First-principles data

With r²SCAN+SOC, we obtain for ZnPt₄Ge₂ (space group P4/mmm) a calculated band gap Eg of 0.00 eV.